Calculated properties

compound & space group & system & theory & remark & result \\
\hline
In6N5As & P31m, No. 157 & point defect As_In^{×} (site 2 of 3), supercell size: 36 atoms, reference: pure elements & DFT-LDA & doubtful: it includes the strain energy of another functional's geometry & formation energy 1.9 eV \\
Co2AgAl & P-6m2, No. 187 & - & r²SCAN+rVV10 & - & magnetic moment per atom 0.7 Bohr magnetons per atom \\
Mg2NiO3 & P-3m1, No. 164 & - & M05-2X & - & calculated widest DOS gap near the Fermi level E_F 9.581 eV; calculated HOMO-LUMO energy gap ΔE_HL 9.581 eV; largest atomic spin magnetic moment 1.765 μB \\
NiB4 & R-3m, No. 166 & point defect P_B (7-fold site), 1-in-52 replacement & r²SCAN+SOC & - & D(E) averaged from about 0.4 eV below to about 0.4 eV above E_F 0.165 states/eV per atom \\
Fe2CoPtB2 & Fmm2, No. 42 & point defect Co_Pt^{×}, supercell of 36 atoms & HSEsol & - & D(E) averaged from about 0.4 eV below to about 0.4 eV above E_F 0.304 states/eV per atom; spin polarisation in the vicinity of the Fermi level -34.24 %; M_tot per cell 42.77 μB; largest atomic spin magnetic moment 2.922 μB \\
BiInO3 & Pna21 & (010) surface, 8.4 Å film & HSE & - & surface energy 0.8 J/m^2 \\
(11-20)-oriented CdZn4S2Se3 surface & R3m, No. 160 & 4.0 Å thick film & GGA-PBEsol & - & ionisation energy 5.9 eV \\
(110)-oriented HfPdCuGa surface & F-43m, No. 216 & 4.4 Å thick film & HSE & - & D(E) averaged from about 0.2 eV below to about 0.2 eV above E_F 0.429 states/eV per atom \\
(001)-oriented ScHfNi surface & Pnma, No. 62 & 11.4 Å thick film & r²SCAN+rVV10 & - & workfunction 3.1 eV \\
(11-20)-oriented HfZrCS surface & R3m, No. 160 & 6.7 Å thick film & GGA-PBEsol & - & surface energy 2.6 J/m^2 \\
MgMn2O8 & P-3m1, No. 164 & - & DFT-LDA & - & electron effective mass 2.96 m₀ \\
Zr2VSi2 & P4/mbm, No. 127 & point defect v_Zr^{×}, supercell of 30 atoms & r²SCAN-L & - & D(E) averaged from about 0.4 eV below to about 0.4 eV above E_F 0.752 states/eV per atom \\
(010)-oriented YMoN3 surface & P21/m, No. 11 & 5.4 Å thick film & r²SCAN & - & surface energy 1.4 J/m^2 \\
RhPt4Al5 & P4/m, No. 83 & - & HSE & - & D(E) averaged from about 0.4 eV below to about 0.4 eV above E_F 0.277 states/eV per atom \\
Zr8CuNiGa2 & P422, No. 89 & - & DFT-LDA & doubtful: it includes the strain energy of another functional's geometry & enthalpy of mixing ΔH_mix from the P4/mcc end members Zr4NiGa and Zr4CuGa 6.476 meV per atom \\
TiIrO4 & Pmn21, No. 31 & - & MACE-MPA-0 (machine-learned potential) & - & heat of formation -2.0 eV atom⁻¹ \\